Simulation summary

Hf$_2$CS MAX phase / r²SCAN, intrinsic part, bands filled at 300 K / spin Hall conductivity σ$_{SH}$ from the r2SCAN meta-GGA -597 ħ/e S/cm / collinear spin Hall conductivity from r2SCAN with spins parallel to the spin current 39 ħ/e S/cm
Sc$_3$PbBiTe [P6$_3$mc] / r²SCAN, intrinsic part, bands filled at 300 K / spin Hall conductivity σ$_{SH}$ from the r2SCAN meta-GGA -359 ħ/e S/cm / collinear spin Hall conductivity from r2SCAN with spins parallel to the spin current 255 ħ/e S/cm
Nb$_2$Se [P4/nmm] / r²SCAN, intrinsic part, bands filled at 300 K / spin Hall conductivity σ$_{SH}$ from the r2SCAN meta-GGA -390 ħ/e S/cm / collinear spin Hall conductivity from r2SCAN with spins parallel to the spin current 513 ħ/e S/cm
Ta$_4$MoReN$_4$ [P4/mmm] / r²SCAN, intrinsic part, bands filled at 300 K / spin Hall conductivity σ$_{SH}$ from the r2SCAN meta-GGA -74 ħ/e S/cm / collinear spin Hall conductivity from r2SCAN with spins parallel to the spin current 168 ħ/e S/cm